At the LAK level, CoNi3Pt8 [Pm-3m] shows an average DOS within approximately ±0.4 eV of the Fermi level of 0.649 states/eV per atom, a spin polarisation in the vicinity of the Fermi level of -59.65 % and a highest spin moment of any atom of 2.455 μB.
At the r2SCAN+rVV10 level, Zr2S2SeTe [P3m1] (remark: doubtful: it includes the strain energy of another functional's geometry) shows an enthalpy of formation of -1.56 eV/atom.
According to DFT (PBE), YWFe6Co5 [Imm2] has a net magnetization of 1.38 Bohr magnetons per atom.
At the DFT (PBE) level, Fe₂O₃ [#167] (+0.5% uniaxial strain along [1-100]) shows a calculated energy band gap of 0.00 eV. Experimentally, unstrained Fe2O3 (α, corundum type, R-3c) has a band gap of 2.1 eV.